DFT results

Formula & Symmetry & Case & Functional & Result \\
\hline
Ca1 La8 Pd6 & R-3 & - & r²SCAN & net spin moment 0.00 Bohr magnetons per atom \\
Ni1 Pd3 S4 & P4$_{2}$/m & - & HSE06 with spin-orbit coupling & offset of the lowest direct bandgap above the fundamental bandgap (HSE06 hybrid functional with spin–orbit interaction) 0.25 eV; spin–orbit lowering of the HSE06 gap E$_{g}$ -0.01 eV \\
Be1 Te2 Zn1 & R3m & H interstitial (H$_{i}$) & r²SCAN, against HSE06's band edges & E$_{C}$ − E$_{D}$ 2.07 eV; acceptor energy level E$_{A}$ measured from the top of the valence band 0.54 eV; deepest defect level measured from the nearest band edge 0.54 eV; formation energy of interstitial H⁺ with the Fermi level at the valence band maximum 1.47 eV \\
Y2ScPd3 & Cmcm & - & r²SCAN & net spin moment 0.00 Bohr magnetons per atom \\